Calculated properties

DFT (r2SCAN) predicts that lithium yttrium tin sulfide (Li₃Y₃SnS₈) in R-3m has an electron mass (in the ab plane) of 0.27 m_e and an electron mass (along c) of 0.72 m_e.
r2SCAN+U gives La2CoRuO6 in P21/c an electron mass (at 9° from the normal to the ab plane) of 3.4 m_e, an electron mass (along b) of 6.0 m_e and an electron mass (at 9° from a) of 9.6 m_e.
r2SCAN+U predicts that CaFeVP₄O₁₄ in P1 has an electron mass (at 8° from a) of 20 m_e.
DFT (r2SCAN) predicts that silver scandium tin selenide (AgScSnSe₃) in Cmcm has an electron mass (along b) of 0.54 m_e, an electron mass (along c) of 0.64 m_e and an electron mass (along a) of 0.69 m_e.
DFT (r2SCAN) predicts that AgBiSeF2 in Cmcm has an electron mass (along a) of 0.32 m_e, an electron mass (along c) of 0.62 m_e and an electron mass (along b) of 0.71 m_e.
r2SCAN+rVV10 predicts that MnN₂Br₂ in C2/m has an electron mass (along a) of 2.0 m_e and an electron mass (along b) of 17 m_e.
DFT (r2SCAN) predicts that sodium technetium oxide (Na₅TcO₆) in C2/m has an electron mass (along b) of 1.8 m_e, an electron mass (at 7° from the normal to the bc plane) of 1.8 m_e and an electron mass (at 7° from c) of 3.1 m_e.
r2SCAN+rVV10 gives thallium calcium tin chloride (Tl₂CaSnCl₆) in R3 an electron mass (in the ab plane) of 2.1 m_e and an electron mass (along c) of 0.61 m_e.
r2SCAN+rVV10 predicts that Rb2CeSnSe4 in P2/m has an electron mass (along b) of 5.7 m_e.
DFT (r2SCAN) predicts that KYSiS4 in P21 has an electron mass (along b) of 0.93 m_e, an electron mass (at 4° from a) of 1.3 m_e and an electron mass (at 4° from the normal to the ab plane) of 7.8 m_e.
DFT (r2SCAN) predicts that MnSe (manganese(II) selenide) in Amm2 has an electron mass (along a) of 0.57 m_e, an electron mass (along b) of 1.2 m_e and an electron mass (along c) of 1.3 m_e.
DFT (r2SCAN) gives CaSiP₂O₈ in P-3 an electron mass (in the ab plane) of 0.53 m_e and an electron mass (along c) of 0.51 m_e.
DFT (r2SCAN) gives yttrium bismuth plutonium oxide (Y₂BiPuO₈) in Cmmm an electron mass (along c) of 5.5 m_e and an electron mass (along a) of 12 m_e.
r2SCAN+U gives lithium nickel palladium oxide (Li₄NiPd₃O₈) in C2/m an electron mass (at 17° from the normal to the bc plane) of 0.38 m_e, an electron mass (at 17° from c) of 0.83 m_e and an electron mass (along b) of 1.2 m_e.
r2SCAN+rVV10 predicts that C₂₁H₁₅FO₂S in P2₁ has an electron mass (at 15° from the normal to the bc plane) of 8.6 m_e, an electron mass (along b) of 8.7 m_e and an electron mass (at 15° from c) of 16 m_e.
r2SCAN+U predicts that potassium red bronze (Mo₃KO₉) has an electron mass (along b) of 0.40 m_e.